1. ZnEt2 adsorbed on β-Si3N4(0001) with 6.0 Cl and 6.0 NH per nm², non-dissociative adsorption, θ = 0.67 nm⁻²: r2SCAN+rVV10 (remark: at best metastable, as a reacted form is lower in r2SCAN+rVV10) surface distortion energy 0.00 eV, molecular deformation energy on adsorption 0.01 eV, interaction energy of the deformed adsorbate and surface -0.43 eV, non-local van der Waals contribution to the adsorption energy -0.30 eV
2. EtOH adsorbed on α-cristobalite SiO2(101) with 4.9 Cl per nm², coverage 0.61 per nm², intact: r2SCAN+rVV10 surface distortion energy 0.07 eV, molecular deformation energy on adsorption 0.00 eV, interaction energy of the deformed adsorbate and surface -0.54 eV, non-local van der Waals contribution to the adsorption energy -0.25 eV